rhombohedral V2S3 (vanadium sesquisulfide) (R-3c), (11-20) slab, 5.6 Å slab by MACE-MPA-0 (machine-learned potential) → surface energy γ 0.7 J/m^2
monoclinic Ni3Ge4 (C2/m), (001) slab, 9.3 Å slab by PET-OMat-S (machine-learned potential) → surface energy γ 1.1 J/m^2
monoclinic WIrRh (P21/m), (010) slab, 4.3 Å slab by r²SCAN+SOC (remark: doubtful: it includes the strain energy of another functional's geometry) → surface energy γ 2.6 J/m^2
orthorhombic Cu2SiS2Se (Imm2), (010) slab, 5.5 Å slab by vdW-DF-cx (remark: doubtful: it includes the strain energy of another functional's geometry) → surface energy γ 0.6 J/m^2
trigonal Ni2Ag2In5Bi (P3m1), (11-20) slab, 6.8 Å slab by DFT (r2SCAN) → surface energy γ 0.6 J/m^2
tetragonal Sc4TiN5 (I4/mmm), (110) slab, 8.8 Å slab by DFT (r2SCAN) → surface energy γ 1.3 J/m^2
tetragonal MoPt5Cu4 (P4/mmm), (101) slab, 5.4 Å slab by r²SCAN+D3(BJ)+SOC (remark: doubtful: it includes the strain energy of another functional's geometry) → surface energy γ 2.5 J/m^2
monoclinic InAlS2 (C2), (100) slab, 20.0 Å slab by mBEEF (remark: doubtful: it includes the strain energy of another functional's geometry) → surface energy γ -0.1 J/m^2
tetragonal TaVSi (P4/nmm), (100) slab, 15.8 Å slab by MS0 (remark: doubtful: it includes the strain energy of another functional's geometry) → surface energy γ 2.9 J/m^2
orthorhombic Ba3MgGe2 (Ibam), (010) slab, 15.3 Å slab by hybrid DFT (HSE06) → surface energy γ 0.4 J/m^2
rhombohedral CoPt2Cu2 (R-3m), (10-11) slab, 9.2 Å slab by DFT (PBEsol) → surface energy γ 2.1 J/m^2
Ba4SbTe2Cl (I4/mmm), (100) surface, 6.9 Å film by DFT (PBEsol) → surface energy γ 0.3 J/m^2
Ca2Pt2In (C2/c), (100) surface, 9.7 Å film by MACE-MPA-0 (machine-learned potential) → surface energy γ 0.8 J/m^2
rhombohedral BaIrRh2In4 (R-3m), (10-10) slab, 5.2 Å slab by PET-OMat-S (machine-learned potential) → surface energy γ 0.8 J/m^2
RuNi4Ga5 (P4/mmm), (110) surface, 4.2 Å film by r²SCAN+rVV10 → surface energy γ 1.7 J/m^2
tetragonal Ti5Ga3 (I4/mcm), (101) slab, 6.6 Å slab by DFT (PBEsol) → surface energy γ 2.0 J/m^2
PtPb2 (I4/mcm), (100) surface, 10.5 Å film by DFT (r2SCAN) → surface energy γ 0.4 J/m^2
tetragonal Rb2PdBr4Cl2 (I4/mmm), (101) slab, 17.6 Å slab by rev-vdW-DF2 (remark: doubtful: it includes the strain energy of another functional's geometry) → surface energy γ 0.2 J/m^2
orthorhombic ScZr2In3 (Cmmm), (100) slab, 8.8 Å slab by HSE12+SOC (remark: doubtful: it includes the strain energy of another functional's geometry) → surface energy γ 1.3 J/m^2
tetragonal Na2CrO4 (disodium chromate) (I-42m), (100) slab, 13.8 Å slab by optPBE-vdW (remark: doubtful: it includes the strain energy of another functional's geometry) → surface energy γ 0.4 J/m^2
orthorhombic Nb3Ru (Cmcm), (010) slab, 9.0 Å slab by DFT (PBEsol) → surface energy γ 2.7 J/m^2
tetragonal TiRuAgAl (I-4m2), (100) slab, 7.5 Å slab by r²SCAN+rVV10 → surface energy γ 1.9 J/m^2
tetragonal Sr4PbSe5 (I4/m), (100) slab, 19.6 Å slab by PBEsol+D3 (remark: doubtful: it includes the strain energy of another functional's geometry) → surface energy γ 0.7 J/m^2
rhombohedral Sc3S2 (R-3c), (0001) slab, 5.8 Å slab by mBEEF (remark: doubtful: it includes the strain energy of another functional's geometry) → surface energy γ 1.1 J/m^2
monoclinic SrSnS2 (P21/m), (100) slab, 12.6 Å slab by SevenNet-l3i5 (machine-learned potential) → surface energy γ 0.4 J/m^2
tetragonal ZrCd (P4/nmm), (110) slab, 4.3 Å slab by HISS (remark: doubtful: it includes the strain energy of another functional's geometry) → surface energy γ 1.4 J/m^2
monoclinic Sr2Cu2HfSe5 (C2/m), (010) slab, 4.0 Å slab by optPBE-vdW (remark: doubtful: it includes the strain energy of another functional's geometry) → surface energy γ 0.5 J/m^2
orthorhombic TiRh (Cmcm), (010) slab, 9.3 Å slab by HISS (remark: doubtful: it includes the strain energy of another functional's geometry) → surface energy γ 2.0 J/m^2
trigonal WTiSi2C4 (P3m1), (11-20) slab, 7.9 Å slab by HSE12s (remark: doubtful: it includes the strain energy of another functional's geometry) → surface energy γ 2.2 J/m^2
hexagonal Sc2CS (P63/mmc), (11-20) slab, 6.8 Å slab by SevenNet-l3i5 (machine-learned potential) → surface energy γ 1.5 J/m^2
tetragonal V8Mo (I4/mmm), (101) slab, 5.6 Å slab by N12 (remark: doubtful: it includes the strain energy of another functional's geometry) → surface energy γ 3.0 J/m^2
rhombohedral V2AlN (R-3m), (11-20) slab, 8.6 Å slab by DFT (r2SCAN) → surface energy γ 2.3 J/m^2